Formula	Space group	Case	Theory	Remark	Result
AgCuSn₂	Pmma, No. 51	-	SevenNet-l3i5 (machine-learned potential)	-	VRH shear modulus G 10.95 GPa; aggregate Young's modulus Y (VRH) 31.05 GPa
ThCu2H2	P6/mmm	-	SevenNet-0 (machine-learned potential)	-	VRH shear modulus G 32.77 GPa; aggregate Young's modulus Y (VRH) 90.47 GPa; elastic modulus C11 176.6 GPa; elastic modulus C12 98.20 GPa; elastic modulus C13 106.3 GPa; elastic modulus C33 159.0 GPa
Tl₂Te₅	I4/m, No. 87	-	PBEsol	doubtful	VRH shear modulus G 10.22 GPa; aggregate Young's modulus Y (VRH) 25.93 GPa; elastic modulus C11 37.86 GPa; elastic modulus C12 5.40 GPa; elastic modulus C13 9.77 GPa; elastic modulus C33 44.16 GPa
NiAgCu₂	Pmm2, No. 25	-	PET-OMat-S (machine-learned potential)	-	VRH shear modulus G 42.02 GPa; aggregate Young's modulus Y (VRH) 114.3 GPa; Poisson's ratio νH in the Hill approximation 0.360; polycrystalline longitudinal sound velocity 4.535 km s⁻¹; aggregate shear-wave velocity VS 2.123 km s⁻¹; ΘD (elastic) 302.0 K
GeTiO₄	F4̄3m, No. 216	same cell size and shape as GeSiO₄	rigid-ion Morse (force field)	-	VRH shear modulus G 8.78 GPa; aggregate Young's modulus Y (VRH) 25.95 GPa; elastic modulus C11 193.1 GPa; elastic modulus C12 192.6 GPa; elastic modulus C44 28.23 GPa; Poisson's ratio νH in the Hill approximation 0.478
MoSeTe	P6̄m2, No. 187	-	SevenNet-0+D3(BJ) (machine-learned potential)	-	VRH shear modulus G 17.97 GPa; aggregate Young's modulus Y (VRH) 49.21 GPa; elastic modulus C11 129.5 GPa; elastic modulus C12 77.85 GPa; elastic modulus C13 28.69 GPa; elastic modulus C33 76.29 GPa
K₂TaBiO₆	P4/mmm, No. 123	-	MACE-MPA-0 (machine-learned potential)	-	VRH shear modulus G 80.12 GPa; aggregate Young's modulus Y (VRH) 193.7 GPa
Ti₃Nb₂Cr₃N₈	Pm, No. 6	-	SevenNet-0 (machine-learned potential)	-	VRH shear modulus G 60.84 GPa; aggregate Young's modulus Y (VRH) 164.8 GPa
Sr₂ScTaO₆	P4/mmm, No. 123	-	SevenNet-0 (machine-learned potential)	-	VRH shear modulus G 82.37 GPa; aggregate Young's modulus Y (VRH) 208.8 GPa; elastic modulus C11 312.4 GPa; elastic modulus C12 78.14 GPa; elastic modulus C13 74.68 GPa; elastic modulus C33 269.1 GPa
Al₄P₂AsSb	Cm, No. 8	same cell size and shape as Ga₄P₂AsSb	GFN1-xTB (tight binding)	-	VRH shear modulus G 28.38 GPa; aggregate Young's modulus Y (VRH) 69.75 GPa; Poisson's ratio νH in the Hill approximation 0.229; polycrystalline longitudinal sound velocity 5.077 km s⁻¹; aggregate shear-wave velocity VS 3.011 km s⁻¹; ΘD (elastic) 342.8 K
Co₃Ni₄Cu	P2/m, No. 10	-	SevenNet-0 (machine-learned potential)	-	VRH shear modulus G 64.19 GPa; aggregate Young's modulus Y (VRH) 172.9 GPa; Poisson's ratio νH in the Hill approximation 0.347; polycrystalline longitudinal sound velocity 5.527 km s⁻¹; aggregate shear-wave velocity VS 2.678 km s⁻¹; ΘD (elastic) 402.6 K
GeSi₉	R3m, No. 160	-	SevenNet-0 (machine-learned potential)	-	VRH shear modulus G 45.74 GPa; aggregate Young's modulus Y (VRH) 117.5 GPa; elastic modulus C11 156.5 GPa; elastic modulus C12 61.39 GPa; elastic modulus C13 56.34 GPa; elastic modulus C33 156.7 GPa